hydroxylated (101) face of α-cristobalite (SiO2) bearing 4.9 Q³ silanols per nm², etch step (*O)3Si(SH) + H2O(g) → (*O)2Si(OH)(SH) + *OH (H2O breaking the Si-O back bond), in-plane cell area of 1.63 nm² / HSE06-D3(BJ)//r2SCAN+rVV10 with a CCSD(T) cluster correction (remark: r2SCAN+rVV10 missed its lab check on barriers) / energy barrier from the adsorbed reactants to the transition state: 1.96 eV / E(TS) − E(separated reactants): 1.42 eV / activation energy of the reverse reaction: 0.40 eV
otherwise H-covered Si(001)-2×1 with rebonded SB steps, reaction SiH2Cl2(g) → SiHCl2* + H* (dissociative adsorption) at two neighbouring rebonded atoms at a step's foot (bare Si and bare Si), 4.73 nm² cell / r2SCAN+rVV10 (remark: this method missed its lab check on barriers; a barrierless path may exist) / activation barrier from the adsorbed state: 0.05 eV / apparent activation energy (TS relative to the separated reactants): -0.30 eV / reverse reaction barrier: 2.37 eV / overall energy barrier (largest rise from any state to a later one): 0.05 eV